Simulation summary

Compound  Symmetry  Case  Theory  Remark  Result
wurtzite GaN  #186  Zn_Ga-Zn_Ga complex, charge -1, spin 1/2, about Cs symmetry, nucleus: Ga with 4 N at 1.92 to 1.96 Å, 3.69 Å from the atom with the most spin, mean of 2 alike  DD-PBE0 on HSE06 geometries  the isotropic part lacks core polarization  isotropic hf interaction constant a of ⁶⁹Ga -18.9 MHz; axial hyperfine coupling constant b of ⁶⁹Ga (with A∥ = a + 2b) 0.40 MHz
monoclinic HfO₂  #14  La_Hf-C_O complex, most stable configuration of each charge state  HSE06  not checked against measurements  ΔE_form at ε_vol = -1.5% (hydrostatic), q = -1, EF at VBM 333 meV; ΔE_form at ε_vol = +1.5% (hydrostatic), q = -1, EF at VBM -346 meV; ΔE_form (+2% biaxial strain, (001) plane, q = -1, EF at VBM) -574 meV; ΔEf (q = -1, EF = E_VBM) at -1% strain under uniaxial stress along [100] 69 meV; ΔEf (q = -1, EF = E_VBM) at +1% strain under uniaxial stress along [100] -77 meV
SiO₂(101) (α-cristobalite, single SiOH: 4.9 nm⁻²)  -  O atom (in C13H17O4Zr; bonded to 2 O) of the adsorbed product of the step O-Zr(MeCp)2(OMe)* + O3 → O-Zr(MeCp)(OMe)(MeCpO3)* (earlier: Zr(MeCp)2Me(OMe) binds at O-H and loses Me as CH4), adsorbed at an areal density of 0.61/nm²  r²SCAN ΔSCF on r²SCAN+rVV10 geometries  its lab check passed, but had no case like this; the product may have lower forms  O 1s CLS in the initial-state approximation, relative to the substrate peak 3.27 eV
solid W(C11H19N2)2(NtBu)Cl2 (C11H19N2 has SMILES CC(C)(C)c1cc(C(C)(C)C)[n-]n1)  -  molecular crystal, space group P21/c, 4 formula units per primitive cell, hypothetical packing copied from the Mo analogue, an ordered model of a disordered crystal  rev-vdW-DF2  this method missed its lab check on differences between like compounds; this functional's sublimation energies depend on the pseudopotentials  sublimation energy excluding zero-point and thermal contributions 166.6 kJ/mol; latent heat of sublimation at 298 K, estimated by subtracting 2RT from the static energy 161.7 kJ/mol; cohesive energy of the crystal relative to unrelaxed molecules 176.4 kJ/mol; molecular relaxation energy (gas-phase minimum minus isolated molecule at its crystal geometry) -9.8 kJ/mol
a single Al adatom on bare RuO2(110)  -  -  rev-vdW-DF2  the same calculation in r2SCAN+rVV10 missed its lab check on metal adatoms  adsorption energy referenced to the isolated gas-phase atom (negative if bound) -4.470 eV
interstitial Hf in amorphous WSi₂  -  largest-void insertion with ionic relaxation, mean of the per-site values  r2SCAN  a learned potential made the glass  Bader charge of Hf at its equilibrium site 1.49 e; V_Bader(Hf) at the energy minimum 13.2 Å3; atomic magnetic moment of Hf at a local energy minimum 0 μ_B; d_min(Hf–X) at rest, X = any neighbouring atom 2.63 Å
Pmc2₁ MgZnO₂ with an Al-for-Zn substitution level of 3.12% (6.6×10²⁰ cm⁻³)  -  atomically ordered alloy, neutral dopants on a regular lattice, r2SCAN cell of the dopant-free crystal, SOC off  r2SCAN  not checked against measurements  Fermi level position above the conduction band edge of the undoped host in the rigid-band approximation (RBA) at the same electron count 0.752 eV; g(EF) of the undoped host in the rigid-band model at equal electron concentration 1.6e+21 per eV per cm³
MgO  Fm-3m  Ge on Mg's site, net spin 0 μB at charge +2 and 1 μB at charge +1  HISS + one-dimensional multiphonon theory with HSE06 coupling  one charge is never the lowest (negative U); from an extrapolated curve; near or past the s-wave limit, so it only shows fast capture; such values missed their lab check badly, and real capture can be far faster  direct NMP electron capture cross section, 300 K, charge state +2 6.3e-12 cm²
freestanding rutile-type TiO₂ (P42/mnm) nanosheet with (110) faces and a thickness of 6 cation layers  -  2×1 cell, bare, 2 Nd_Ti + 1 V_O per 38 Å² cell, dopants in the second cation layer  r²SCAN+rVV10  not checked against measurements; the k-mesh can miss a band edge; 4f levels left out  dopant-side surface ionization potential 7.80 eV; IE (face away from the dopants) 7.63 eV; E_vac − E_CBM at the surface near the dopants 5.43 eV; E_vac − E_CBM at the far surface 5.26 eV; calculated band-gap energy (counting any surface states) 2.38 eV
the reaction 2 Ru(Me-amd)2(CO)2(g) + 3 SiH4(g) → Ru2Si3(s) + 4 CH3NCCH2(g) + 4 HCN(g) + 4 CO(g) + 12 H2(g)  -  Me-amd: N,N'-dimethylacetamidinate  r²SCAN+rVV10//rev-vdW-DF2  this method missed its lab check, putting depositions too far uphill  electronic contribution to the reaction energy 15.87 eV; free energy change of the reaction at 200 °C, 1 bar of each gas 1.01 eV; free energy change of the reaction at 300 °C, 1 bar of each gas -1.60 eV; free energy change of the reaction at 400 °C, 1 bar of each gas -4.23 eV
adsorbed NH₃ → adsorbed NH₂ + adsorbed H on Ru(101̄5) bearing 2.4 Me-amd ligands per nm²  -  1.69 nm² cell, Me-amd: N,N'-dimethylacetamidinate  r²SCAN+rVV10//rev-vdW-DF2  the same calculation in rev-vdW-DF2 missed its lab check on clean surfaces' barriers; any barrier to entering the layer is left out  ETS relative to the gas-phase reactant 0.13 eV
InGaZnO₄ quenched into the amorphous state at 3 K ps⁻¹  -  O atom (bonded to 3 In and 1 Ga; 2.72 Å from the defect) at an O vacancy with one H 3.7 Å away (charge -1; as H on metal; the missing O was bonded to 1 In, 1 Ga and 2 Zn; the metals nearest to the vacant site are Ga at 1.2 Å, Ga at 1.7 Å, Ga at 2.8 Å, Zn at 3.0 Å and In at 3.3 Å)  HSE06 on r²SCAN geometries  such values missed their lab check; a learned potential made the glass; it may ionize in a larger cell; metals trap two of the electrons, and in HSE06 such forms are almost never as stable as charge +1; the sign means little, as η is near 1  C_Q(¹⁷O) 2.02 MHz
methylated silica glass (SiCOH) with equal numbers of methyl groups and Si atoms (simulation cell Si₂₂C₂₂O₃₃H₆₆)  -  reaction Si-CH3 + HBr → Si-Br + CH4 of one molecule with one Si-CH3 bond, lowest value found among bonds of this type  r²SCAN on r²SCAN+rVV10 geometries  barely checked against measurements; the glass is a bond-switching model; probably about 0.2 eV too low, to judge by coupled cluster on molecules  transition-state energy relative to the gas-phase molecule and pristine glass 1.28 eV
O vacancy near the o-HfO₂(100)/a-SiO₂ interface  -  site with 1 Hf and 1 Si neighbors in amorphous SiO₂, 0.6 Å away from interface 1  HSE06  one site in one model; a metastable level; this method missed its lab check; includes rebonding  optical charge transition level from -1 to 0 with respect to the VBM of orthorhombic-phase HfO₂, positive upward 3.31 eV; structural relaxation energy after vertical charging, q = -1 to q = 0 2.32 eV; mass-weighted atomic displacement on charge capture or emission, ΔQ (0/-1) 9.0 amu^½ Å
wurtzite AlN  -  Nᵢ-Si_Al complex, charge -1, spin 1/2, about C1 symmetry, nucleus: Si with 4 N at 1.71 to 1.85 Å, part of the defect and with the most spin  HSE06  this charge is never the stable one; the isotropic part lacks core polarization  ²⁹Si A-tensor principal component of least magnitude -305 MHz; ²⁹Si hyperfine parameter A2 (principal values ordered by magnitude) -305 MHz; ²⁹Si principal hyperfine coupling constant of largest magnitude -393 MHz
bare bixbyite Y2O3(111)  -  reaction Y* + In(CH3)3(g) → [1 In in Y's place]* + Y(CH3)3(g) at a top Y atom (originally bonded to 5 O), 1.94 nm² cell  RPBE//r²SCAN+rVV10  not checked against measurements  reaction energy for the conversion step 4.95 eV